Calculated properties

| compound | case | theory | remark | result |
|---|---|---|---|---|
| O vacancy near the interface of HfO2/SiO2 on Si(001) (model 2) | second SiO2/HfO2 interface (3), 1.6 Å into the amorphous SiO2, mixed site with 1 Hf and 2 Si bonds | HSE06 hybrid DFT | one site in one model; one charge is only metastable; this method missed its lab check | ε(+1/0) − E_VBM, Si -1.77 eV; thermodynamic transition level (+1/0), energy below the conduction band minimum of Si 2.89 eV; +1/0 CTL referenced to the VBM of amorphous HfO2 0.98 eV; trap depth below the conduction band of amorphous HfO2, +1/0 transition 4.57 eV; +1/0 CTL referenced to the VBM of amorphous SiO2 1.85 eV; trap depth below the conduction band of amorphous SiO2, +1/0 transition 5.62 eV |
| O vacancy with added H and F near the interface of Si4O5N2 on Si(001) | 0.3 Å into the a-Si4O5N2 from interface 1 | HISS | one site in one model; one charge is only metastable; its depth differs with its charge; the same calculation in HSE06 missed its lab check | ε(+2/+1) − E_VBM, Si -0.21 eV; ε(+2/0) − E_VBM, Si -0.66 eV; ε(+1/0) − E_VBM, Si -1.11 eV |
| interstitial H defect in the near-interface region of model 2 of the SiO2/Si(001) stack | depth 7.0 Å in Si (interface 2), bonded to 2 Si in charge state +1 and to 1 Si in charge state -1 | TASK | one site in one model; a metastable level in HSE06; its depth differs with its charge; the same calculation in HSE06 missed its lab check | ε(0/-1) − E_VBM, Si 0.62 eV |
| N vacancy with added F near the Si3N4/Si(001) interface | 2.1 Å into the a-Si3N4 from interface 1 | HISS | one site in one model; one charge is only metastable; includes a wider rearrangement of the stack; the defect moves or rebonds away from this site; the same calculation in HSE06 missed its lab check | ε(0/-1) − E_VBM, Si 2.91 eV; ε(0/-2) − E_VBM, Si 2.79 eV |
| O vacancy with added H near the HfO2/Si(001) interface | located 1.1 Å into the amorphous HfO2 film from interface 1, the upper (001) silicon surface | r2SCAN meta-GGA | one site in one model; one charge is only metastable; the same calculation in HSE06 missed its lab check | ε(+1/0) − E_VBM, Si 1.18 eV |
| interstitial H near the Si(001)/Si2N2O interface | d = 2.7 Å into Si from interface 1, N-bonded (1) for q = +1, Si-bonded (1) for q = -1 | TASK | one site in one model; its depth differs with its charge; the same calculation in HSE06 missed its lab check | ε(+1/-1) − E_VBM, Si 0.69 eV |